First-principles data

A substitutional Sn impurity at the Sb site (site 2 of 2) in a sheet of Bi$_{3}$InSb$_{2}$Te$_{9}$ (1 of 4 replaced) was studied in r2SCAN (remark: doubtful), where its E$_{vac}$ − E$_{F}$ equals 5.16 eV.
A neutral N vacancy (6-fold site) in ScZr$_{6}$N$_{8}$ (Fm-3m) (30 atoms per supercell) was studied in r2SCAN+D3(BJ)-ATM, where its density of states within about 0.4 eV of the Fermi energy equals 0.175 states/eV per atom.
A neutral Sc-on-Y antisite in YSc$_{2}$Rh$_{3}$ (P4/mmm) (24-atom supercell, referenced to the pure elements) was studied in optPBE-vdW (remark: doubtful: it includes the strain energy of another functional's geometry), where its E$_{f}$ equals -0.38 eV.
the (110) Fe$_{4}$ZnGa surface (C2/m) (14.0 Å thin film) was studied in HISS, where its density of states within about 0.2 eV of the Fermi energy equals 0.191 states/eV per atom.
the (10-10) Zr$_{6}$GeBi$_{2}$ surface (P-62m) (13.2 Å thin film) was studied in LDA, where its E$_{vac}$ − E$_{F}$ equals 4.05 eV.
Cd$_{2}$Hg$_{4}$Se$_{3}$S$_{3}$ (P1) was studied in r2SCAN (remark: doubtful), where its formation enthalpy equals -0.39 eV/atom.
Within HSEsol, Cd2HgS2Se (Imm2) is found to have a calculated band gap E$_{g}$ of 1.04 eV.
Within r2SCAN, a (0001) surface slab of V$_{2}$Ru (parent-cubic {111} orientation, thickness of about 13 Å, with replacement of the outermost vanadium by tantalum) is found to have an E$_{vac}$ − E$_{F}$ of 3.47 eV.
BeTlCl3 (C2/m) was studied in PET-OMat-S (machine-learned potential), where its bulk modulus B equals 7 GPa.
Within r2SCAN, V$_{3}$Cr$_{2}$W$_{3}$ (Fmmm) is found to have a mean Cr–neighbor distance (8 nearest neighbors) of 2.620 Å.
A neutral N interstitial in Y$_{2}$Sc$_{2}$GaN$_{5}$ (R3m) (30-atom supercell, referenced to the pure elements) was studied in HSE06 (remark: doubtful: it includes the strain energy of another functional's geometry), where its E$_{f}$ equals 2.48 eV.
Within r2SCAN, the (110) Sc$_{5}$As$_{4}$Se surface (I4/m) (6.0 Å thin film) is found to have a surface energy of 1.26 J/m^2.